{"compound": "La2RuInO6", "space_group": "I4/m", "method": "MACE-MPA-0 (machine-learned potential)", "ΔE_f [eV per atom]": -2.38}
{"compound": "scandium(III) selenide (Sc2Se3)", "space_group": "R-3m", "method": "r²SCAN+rVV10", "ΔE_f [eV per atom]": -1.92}